## Cs2TiBr5I (space group I4mm)
PET-MAD-S 1.6 (machine-learned potential) results
E_form: -1.82 eV per atom

## LiScSTe (space group P3m1)
HISS results
remark: without LO-TO splitting
top zone-centre optical mode: 404 cm^-1

## NaLi3H4 (space group Pm-3m)
PET-OMAD-S (machine-learned potential) results
V/N: 9.7 Å^3/atom

## CeZrPd2Sb2 (space group C2/m), -1.5% uniaxial strain parallel to [11-20]
r2SCAN results
maximum atom-resolved spin moment: 0.976 μB

## TiVMo2N2 (space group Imm2)
PBEsol results
speed of sound (longitudinal, polycrystalline): 7.717 km/s
transverse sound velocity v_t of the polycrystalline aggregate: 4.361 km/s
Debye temperature from elastic wave velocities: 644.5 K

## Mg2SnGeN4 (space group Pmn21), -1.5% uniaxial strain parallel to [100]
r2SCAN results
V/N: 12.6 Å^3/atom

## PoGa2S4 (space group I4/m)
r2SCAN+D3(BJ) results
E_form: -0.69 eV per atom

## Zn6HfO8 (space group Fm-3m)
PBEsol+U results
hole eff. mass (directional harmonic avg.): 0.882 m₀
modulus of rigidity (Hill average): 61.29 GPa
E_VRH: 161.9 GPa
single-crystal elastic constant C11: 209.6 GPa
single-crystal elastic constant C12: 121.1 GPa

## IrNiCu (space group I4mm), at 2.5 GPa
PBEsol results
lowest ω_opt(Γ) (< 0 if imaginary): 146.4 cm^-1

## CO2 (space group Pa-3)
LDA results
calculated minimum direct band gap: 6.738 eV

## Ag2InSnSb2 (space group R3m), -1.5% uniaxial strain parallel to [0001]
PBEsol results
lowest ω_opt(Γ) (< 0 if imaginary): 34.79 cm^-1

## CaAgInSe3 (space group Cm)
PBEsol results
CBM effective mass: 0.13 m₀